PBE0-D3(BJ) predicts that gaseous AlH(CH3)2 (10 Pa diluted in 100 Pa N2) (remark: not checked against measurements) has a log10 f_monomer at equilibrium, formula-unit basis, 100 °C of -4.0, a log10 f_monomer at equilibrium, formula-unit basis, 200 °C of -1.7, a log10 f_monomer at equilibrium, formula-unit basis, 300 °C of -0.3 and a log10 f_monomer at equilibrium, formula-unit basis, 400 °C of 0.0.
ωB97M-V//PBE0-D3(BJ) gives gaseous TaF5 (10 Pa diluted in 100 Pa N2) (remark: not checked against measurements) a log10 f_monomer at equilibrium, formula-unit basis, 100 °C of -1.8, a log10 f_monomer at equilibrium, formula-unit basis, 200 °C of 0.0, a log10 f_monomer at equilibrium, formula-unit basis, 300 °C of 0.0 and a log10 f_monomer at equilibrium, formula-unit basis, 400 °C of 0.0.
CCSD(T)//PBE0-D3(BJ) predicts that gaseous MoO2Br2 (10 Pa diluted in 100 Pa N2) (remark: not checked against measurements) has a log10 f_monomer at equilibrium, formula-unit basis, 100 °C of 0.0, a log10 f_monomer at equilibrium, formula-unit basis, 200 °C of 0.0, a log10 f_monomer at equilibrium, formula-unit basis, 300 °C of 0.0 and a log10 f_monomer at equilibrium, formula-unit basis, 400 °C of 0.0.
ωB97M-V//PBE0-D3(BJ) predicts that gaseous Ta(CH3O)5 (10 Pa diluted in 100 Pa N2) (remark: not checked against measurements) has a log10 f_monomer at equilibrium, formula-unit basis, 100 °C of -3.4, a log10 f_monomer at equilibrium, formula-unit basis, 200 °C of -1.0, a log10 f_monomer at equilibrium, formula-unit basis, 300 °C of 0.0 and a log10 f_monomer at equilibrium, formula-unit basis, 400 °C of 0.0.
ωB97M(2)//PBE0-D3(BJ) predicts that gaseous RuOF4 (10 Pa diluted in 100 Pa N2) (remark: not checked against measurements) has a log10 f_monomer at equilibrium, formula-unit basis, 100 °C of 0.0, a log10 f_monomer at equilibrium, formula-unit basis, 200 °C of 0.0, a log10 f_monomer at equilibrium, formula-unit basis, 300 °C of 0.0 and a log10 f_monomer at equilibrium, formula-unit basis, 400 °C of 0.0.
ωB97M-V//PBE0-D3(BJ) gives gaseous RhCl3 (10 Pa diluted in 100 Pa N2) (remark: not checked against measurements; a ground state's spin is unsure) a log10 f_monomer at equilibrium, formula-unit basis, 100 °C of -6.7, a log10 f_monomer at equilibrium, formula-unit basis, 200 °C of -3.8, a log10 f_monomer at equilibrium, formula-unit basis, 300 °C of -2.0 and a log10 f_monomer at equilibrium, formula-unit basis, 400 °C of -0.8.
ωB97M(2)//PBE0-D3(BJ) predicts that gaseous WO2Cl2 (10 Pa diluted in 100 Pa N2) (remark: not checked against measurements) has a log10 f_monomer at equilibrium, formula-unit basis, 100 °C of 0.0, a log10 f_monomer at equilibrium, formula-unit basis, 200 °C of 0.0, a log10 f_monomer at equilibrium, formula-unit basis, 300 °C of 0.0 and a log10 f_monomer at equilibrium, formula-unit basis, 400 °C of 0.0.
r²SCAN-D4//PBE0-D3(BJ) gives gaseous ScBr3 (10 Pa diluted in 100 Pa N2) (remark: not checked against measurements) a log10 f_monomer at equilibrium, formula-unit basis, 100 °C of -6.6, a log10 f_monomer at equilibrium, formula-unit basis, 200 °C of -3.8, a log10 f_monomer at equilibrium, formula-unit basis, 300 °C of -2.0 and a log10 f_monomer at equilibrium, formula-unit basis, 400 °C of -0.7.
ωB97M(2)//PBE0-D3(BJ) predicts that gaseous MoOCl3 (10 Pa diluted in 100 Pa N2) (remark: not checked against measurements; a ground state's spin is unsure) has a log10 f_monomer at equilibrium, formula-unit basis, 100 °C of -1.5, a log10 f_monomer at equilibrium, formula-unit basis, 200 °C of 0.0, a log10 f_monomer at equilibrium, formula-unit basis, 300 °C of 0.0 and a log10 f_monomer at equilibrium, formula-unit basis, 400 °C of 0.0.
ωB97M(2)//PBE0-D3(BJ) predicts that gaseous Al(CH3)3 (10 Pa diluted in 100 Pa N2) (remark: not checked against measurements) has a log10 f_monomer at equilibrium, formula-unit basis, 100 °C of 0.0, a log10 f_monomer at equilibrium, formula-unit basis, 200 °C of 0.0, a log10 f_monomer at equilibrium, formula-unit basis, 300 °C of 0.0 and a log10 f_monomer at equilibrium, formula-unit basis, 400 °C of 0.0.
ωB97M-V//PBE0-D3(BJ) predicts that gaseous WOF4 (10 Pa diluted in 100 Pa N2) (remark: not checked against measurements) has a log10 f_monomer at equilibrium, formula-unit basis, 100 °C of 0.0, a log10 f_monomer at equilibrium, formula-unit basis, 200 °C of 0.0, a log10 f_monomer at equilibrium, formula-unit basis, 300 °C of 0.0 and a log10 f_monomer at equilibrium, formula-unit basis, 400 °C of 0.0.
CCSD(T)//PBE0-D3(BJ) predicts that gaseous RhCl(CO)2 (10 Pa in 100 Pa of N2) (remark: not checked against measurements) has a log10 f_monomer at equilibrium, formula-unit basis, 100 °C of -10.7, a log10 f_monomer at equilibrium, formula-unit basis, 200 °C of -6.9, a log10 f_monomer at equilibrium, formula-unit basis, 300 °C of -4.4 and a log10 f_monomer at equilibrium, formula-unit basis, 400 °C of -2.7.